DFT results

Q: What does r2SCAN+rVV10 give for the reaction AsH3(g) → AsH2* + H* (dissociative adsorption; AsH2 goes to the Ga atom and H to the Sb atom) at two bonded surface atoms (bare Ga and bare Sb) on GaSb(110) clean surface (in-plane supercell area 1.58 nm²)?
A: The Bader charge on the reacting Sb atom in the transition state is -0.17 e, the Bader charge on the reacting Ga atom in the transition state is 0.45 e, the Bader charge on the reacting As atom in the transition state is 0.38 e and the Bader charge on the reacting H atom in the transition state is -0.24 e.

Task: estimate the r2SCAN+rVV10 result for the reaction AsH2C(CH3)3(g) → AsHC(CH3)3* + H* (dissociative adsorption; AsHC(CH3)3 goes to the In atom and H to the Sb atom) at two bonded surface atoms (bare In and bare Sb) on InSb(110) clean surface (in-plane supercell area 1.80 nm²).
Answer: Bader charge on the reacting Sb atom in the transition state -0.36 e, Bader charge on the reacting In atom in the transition state 0.53 e, Bader charge on the reacting As atom in the transition state 0.29 e and Bader charge on the reacting H atom in the transition state -0.11 e